Simulation summary

Formula	System	Method	Remark	Result
a shorted capacitor of tetragonal (P4mm) PbTiO3 (001) between V(001) electrodes	17 cation planes thick, ending in TiO2, bcc V strained to fit the film, abrupt single-domain model, at the interface that the polarization points away from	r2SCAN+rVV10	not checked against measurements; the electrode is strained by up to 7.9%	interfacial O–V contact density (O in the film, V in the electrode) 13.3 per nm²; closest O(film)···V(electrode) contact 1.89 Å; average contact length d$_{avg}$ from oxygen in the film to vanadium in the electrode 1.89 Å; interfacial Ti–V contact density (Ti in the film, V in the electrode) 26.6 per nm²; closest Ti(film)···V(electrode) contact 3.02 Å; average contact length d$_{avg}$ from titanium in the film to vanadium in the electrode 3.02 Å
VN/o-ZrO$_2$/VN stack in short circuit ((001)-oriented Pca2_1 film, V-terminated (111) electrodes)	8 cation planes thick, rock-salt VN strained to fit the film, abrupt single-domain model, polarization counted from cubic fluorite, at the interface that the polarization points toward	r2SCAN+rVV10	not checked against measurements; the electrode is strained by up to 5.0%	interfacial O–V contact density (O in the film, V in the electrode) 10.0 per nm²; closest O(film)···V(electrode) contact 1.93 Å; average contact length d$_{avg}$ from oxygen in the film to vanadium in the electrode 2.06 Å; interfacial Zr–V contact density (Zr in the film, V in the electrode) 25.0 per nm²; closest Zr(film)···V(electrode) contact 2.72 Å; average contact length d$_{avg}$ from zirconium in the film to vanadium in the electrode 3.16 Å
V(001)/P4mm-BaTiO$_3$(001)/V(001) junction in short circuit	17 cation planes thick, ending in TiO2, bcc V strained to fit the film, abrupt single-domain model, at the interface that the polarization points toward	r2SCAN+rVV10	not checked against measurements; the electrode is strained by up to 5.9%	interfacial O–V contact density (O in the film, V in the electrode) 12.7 per nm²; closest O(film)···V(electrode) contact 1.93 Å; average contact length d$_{avg}$ from oxygen in the film to vanadium in the electrode 1.93 Å; interfacial Ti–V contact density (Ti in the film, V in the electrode) 31.8 per nm²; closest Ti(film)···V(electrode) contact 2.77 Å; average contact length d$_{avg}$ from titanium in the film to vanadium in the electrode 2.89 Å
short-circuited SrVO$_3$(001)/ZrO$_2$(001)/SrVO$_3$(001) capacitor with a polar Pca2_1 film and VO$_2$-terminated electrodes	8 cation planes thick, cubic perovskite SrVO3 strained to fit the film, abrupt single-domain model, polarization counted from cubic fluorite, at the interface that the polarization points away from	r2SCAN+rVV10	not checked against measurements; the electrode is strained by up to 6.3%; an electrode reconstructed	interfacial O–V contact density (O in the film, V in the electrode) 15.0 per nm²; closest O(film)···V(electrode) contact 2.00 Å; average contact length d$_{avg}$ from oxygen in the film to vanadium in the electrode 2.04 Å; interfacial Zr–O contact density (Zr in the film, O in the electrode) 7.5 per nm²; closest Zr(film)···O(electrode) contact 2.20 Å; average contact length d$_{avg}$ from zirconium in the film to oxygen in the electrode 2.20 Å
FE PbTiO$_3$ (tetragonal, P4mm, (001) orientation) contacted on both sides by VN(001) electrodes shorted together	17 cation planes thick, ending in PbO, rock-salt VN strained to fit the film, abrupt single-domain model, at the interface that the polarization points away from	r2SCAN+rVV10	not checked against measurements; the electrode is strained by up to 5.3%	interfacial O–V contact density (O in the film, V in the electrode) 6.6 per nm²; closest O(film)···V(electrode) contact 1.73 Å; average contact length d$_{avg}$ from oxygen in the film to vanadium in the electrode 1.73 Å; interfacial Pb–V contact density (Pb in the film, V in the electrode) 6.6 per nm²; closest Pb(film)···V(electrode) contact 3.16 Å; average contact length d$_{avg}$ from lead in the film to vanadium in the electrode 3.16 Å
a shorted capacitor of polar (Pca21) ZrO2 (001) between V(110) electrodes	8 cation planes thick, bcc V strained to fit the film, abrupt single-domain model, polarization counted from cubic fluorite, at the interface that the polarization points toward	r2SCAN+rVV10	not checked against measurements; the film reconstructed here	interfacial O–V contact density (O in the film, V in the electrode) 21.3 per nm²; closest O(film)···V(electrode) contact 1.94 Å; average contact length d$_{avg}$ from oxygen in the film to vanadium in the electrode 2.10 Å; interfacial Zr–V contact density (Zr in the film, V in the electrode) 31.3 per nm²; closest Zr(film)···V(electrode) contact 2.66 Å; average contact length d$_{avg}$ from zirconium in the film to vanadium in the electrode 3.21 Å
VN/o-HfO$_2$/VN stack in short circuit ((001)-oriented Pca2_1 film, V-terminated (111) electrodes)	8 cation planes thick, rock-salt VN strained to fit the film, abrupt single-domain model, polarization counted from cubic fluorite, at the interface that the polarization points toward	r2SCAN+rVV10	not checked against measurements	interfacial O–V contact density (O in the film, V in the electrode) 10.2 per nm²; closest O(film)···V(electrode) contact 1.95 Å; average contact length d$_{avg}$ from oxygen in the film to vanadium in the electrode 2.09 Å; interfacial Hf–V contact density (Hf in the film, V in the electrode) 25.5 per nm²; closest Hf(film)···V(electrode) contact 2.72 Å; average contact length d$_{avg}$ from hafnium in the film to vanadium in the electrode 3.14 Å